DFT results

orthorhombic Ir1 Rh3(110) surface [Pmmm, orthorhombic] (d_slab = 4.4 Å) was studied in r2SCAN meta-GGA, where its average nearest-neighbor distance equals 2.603 Å, its slab thickness d between the centres of the outermost atoms equals 2.177 Å and its minimum interatomic distance equals 2.553 Å.